DFT results

When Al2PAs (R3m) is calculated with PBEsol, the calculated lowest direct bandgap is 2.129 eV.